Task: estimate the RPBE on rescaled rev-vdW-DF2 geometries result for W_Si in NiSi(010) (Ni/Si-terminated, site depth 1.6 Å) (axes chosen so that b < a < c) (remark: the same calculation in rev-vdW-DF2 missed its lab check on pure metals; a host atom moved far off its site; metastable, as a structure with a displaced host atom lies lower).
Answer: energy to replace one silicon atom with tungsten using the elemental solids as reservoirs 1.90 eV and energy change on moving the impurity to this site from an equivalent site 5.0 Å below the surface -1.22 eV

Task: estimate the rev-vdW-DF2 result for iodine incorporated at one Al lattice site 5.8 Å beneath the RuAl(100) surface (Al-terminated) (remark: this method missed its lab check on pure metals).
Answer: E_sub (I from HI(g) − ½H₂(g), Al to Al(s)) 3.05 eV

Q: What does r2SCAN+rVV10 on rescaled rev-vdW-DF2 geometries give for Ti in place of one Si atom 4.6 Å below the Si/Ti-terminated C54-TiSi2(131) surface (unit cell with a < b < c) (remark: the same calculation in rev-vdW-DF2 missed its lab check on pure metals)?
A: The energy to replace one silicon atom with titanium using the elemental solids as reservoirs is 0.83 eV.

Q: What does RPBE on rescaled rev-vdW-DF2 geometries give for Pd_Sc in Al₃Sc(111) (Al/Sc-terminated, site depth 2.6 Å) (remark: the same calculation in rev-vdW-DF2 missed its lab check on pure metals)?
A: The energy to replace one scandium atom with palladium using the elemental solids as reservoirs is 0.55 eV and the energy change on moving the impurity to this site from an equivalent site 4.9 Å below the surface is -0.51 eV.

Task: estimate the rev-vdW-DF2 result for germanium incorporated at one Al lattice site 1.1 Å beneath the Al₃Ta(110) surface (Al-terminated) (remark: this method missed its lab check on pure metals).
Answer: energy to replace one aluminum atom with germanium using the elemental solids as reservoirs 0.22 eV and energy change on moving the impurity to this site from an equivalent site 4.0 Å below the surface -0.18 eV

Task: estimate the BEEF-vdW on rescaled rev-vdW-DF2 geometries result for B in place of one Al atom in the top plane of the Al-terminated Al3Ti(110) surface (remark: the same calculation in rev-vdW-DF2 missed its lab check on pure metals).
Answer: substitution energy E_sub with BH₃ gas minus 3/2 H₂ as the B reservoir and solid Al as the Al reservoir 0.52 eV and energy change on moving the impurity to this site from an equivalent site 5.4 Å below the surface -0.62 eV

Q: What does rev-vdW-DF2 give for oxygen incorporated at one Si lattice site 1.5 Å beneath the CoSi₂(111) surface (Si-terminated) (remark: this method missed its lab check on pure metals; the thin clean slab is slightly more stable with its upper planes slid; metastable, as the impurity lies over 1 eV lower away from the site)?
A: The substitution energy ΔE_sub (O reservoir: H₂O gas minus H₂, Si reservoir: solid Si) is 3.50 eV.

Q: What does rev-vdW-DF2 give for F_Ta defect at a depth of 3.3 Å in N-terminated ε-TaN(101̄1) (off-site relaxation of F) (remark: this method missed its lab check on pure metals)?
A: The E_sub (F from HF(g) − ½H₂(g), Ta to Ta(s)) is 4.39 eV.

Q: What does BEEF-vdW on rescaled rev-vdW-DF2 geometries give for ruthenium incorporated at one Si lattice site 0.5 Å beneath the Si-terminated (112) surface of MoSi₂ (tetragonal) (remark: the same calculation in rev-vdW-DF2 missed its lab check on pure metals; metastable, as a structure with a displaced host atom lies lower)?
A: The energy to replace one silicon atom with ruthenium using the elemental solids as reservoirs is 0.79 eV and the energy change on moving the impurity to this site from an equivalent site 4.4 Å below the surface is -1.73 eV.

Task: estimate the BEEF-vdW on rescaled rev-vdW-DF2 geometries result for Mo in place of one Pt atom 2.3 Å below the Pt(111) surface (remark: the same calculation in rev-vdW-DF2 missed its lab check on pure metals).
Answer: energy to replace one platinum atom with molybdenum using the elemental solids as reservoirs -1.79 eV and energy change on moving the impurity to this site from an equivalent site 4.6 Å below the surface -0.13 eV

Task: estimate the rev-vdW-DF2 result for W(110) with one W atom 2.2 Å below the surface replaced by In (remark: this method missed its lab check on pure metals).
Answer: substitution energy E_sub with InH₃ gas minus 3/2 H₂ as the In reservoir and solid W as the W reservoir -0.03 eV and energy change on moving the impurity to this site from an equivalent site 4.4 Å below the surface 0.15 eV

Q: What does r2SCAN+rVV10 on rescaled rev-vdW-DF2 geometries give for Ta(110) with one Ta atom 4.6 Å below the surface replaced by Mn (remark: the same calculation in rev-vdW-DF2 missed its lab check on pure metals; a lower magnetic state may have been missed)?
A: The E_sub (vs. free Mn atom and solid Ta) is -3.11 eV.